{"compound": "AgSiF5", "space_group": "C2/c, No. 15", "method": "DFT (r2SCAN)", "highest phonon frequency [cm-1]": 891, "highest longitudinal phonon frequency at gamma [cm-1]": 891, "mean phonon frequency [cm-1]": 347, "Debye temperature of the mean phonon frequency [K]": 665, "widest phonon gap [cm-1]": 65, "zero point energy [meV/atom]": 64.5}